Computed values

r2SCAN+U predicts that CuCr(PO4)2 (P21/m) (at 300 K) has a third-order force as a percentage of the second-order force for classical thermal displacements of 14, a percentage of the inverse lifetime of heat-carrying phonons due to four-phonon collisions of 7 and a 100 × κ$_C$/(κ$_P$ + κ$_C$) of 3.
r2SCAN predicts that MgIn$_2$TiO$_6$ (R3) (at 300 K) has a third-order force as a percentage of the second-order force for classical thermal displacements of 15, a percentage of the inverse lifetime of heat-carrying phonons due to four-phonon collisions of 5 and a 100 × κ$_C$/(κ$_P$ + κ$_C$) of 4.
r2SCAN predicts that ScGa$_3$N$_4$ (Cm) (at 300 K) has a third-order force as a percentage of the second-order force for classical thermal displacements of 15, a percentage of the inverse lifetime of heat-carrying phonons due to four-phonon collisions of 3 and a 100 × κ$_C$/(κ$_P$ + κ$_C$) of 0.00.
r2SCAN predicts that CaNbSi2O7 (C2) (at 300 K) has a third-order force as a percentage of the second-order force for classical thermal displacements of 14, a percentage of the inverse lifetime of heat-carrying phonons due to four-phonon collisions of 14 and a 100 × κ$_C$/(κ$_P$ + κ$_C$) of 10.
r2SCAN+U predicts that In$_2$AlVO$_6$ (R3) (at 600 K) has a third-order force as a percentage of the second-order force for classical thermal displacements of 20, a percentage of the inverse lifetime of heat-carrying phonons due to four-phonon collisions of 7 and a 100 × κ$_C$/(κ$_P$ + κ$_C$) of 16.
r2SCAN gives strontium thioaluminate (Fddd) (at 300 K) a third-order force as a percentage of the second-order force for classical thermal displacements of 16, a percentage of the inverse lifetime of heat-carrying phonons due to four-phonon collisions of 5 and a 100 × κ$_C$/(κ$_P$ + κ$_C$) of 15.
r2SCAN gives ZrAsO4 (Cm) (at 300 K) a third-order force as a percentage of the second-order force for classical thermal displacements of 15, a percentage of the inverse lifetime of heat-carrying phonons due to four-phonon collisions of 16 and a 100 × κ$_C$/(κ$_P$ + κ$_C$) of 7.
r2SCAN gives SrGe7P12 (R-3) (at 300 K) a third-order force as a percentage of the second-order force for classical thermal displacements of 16, a percentage of the inverse lifetime of heat-carrying phonons due to four-phonon collisions of 18 and a 100 × κ$_C$/(κ$_P$ + κ$_C$) of 21.
r2SCAN gives Zn2Ge3O8 (P4332) (at 300 K) a third-order force as a percentage of the second-order force for classical thermal displacements of 13, a percentage of the inverse lifetime of heat-carrying phonons due to four-phonon collisions of 4 and a 100 × κ$_C$/(κ$_P$ + κ$_C$) of 5.
r2SCAN predicts that calcium heptafluorotantalate (P2$_1$/m) (at 300 K) has a third-order force as a percentage of the second-order force for classical thermal displacements of 15, a percentage of the inverse lifetime of heat-carrying phonons due to four-phonon collisions of 15 and a 100 × κ$_C$/(κ$_P$ + κ$_C$) of 35.
r2SCAN predicts that MgBeSi$_2$As$_4$ (I$\bar{4}$) (at 600 K) has a third-order force as a percentage of the second-order force for classical thermal displacements of 22, a percentage of the inverse lifetime of heat-carrying phonons due to four-phonon collisions of 18 and a 100 × κ$_C$/(κ$_P$ + κ$_C$) of 1.
r2SCAN gives ZnMnCr$_4$Se$_8$ (F$\bar{4}$3m) (at 300 K) a third-order force as a percentage of the second-order force for classical thermal displacements of 17, a percentage of the inverse lifetime of heat-carrying phonons due to four-phonon collisions of 5 and a 100 × κ$_C$/(κ$_P$ + κ$_C$) of 2.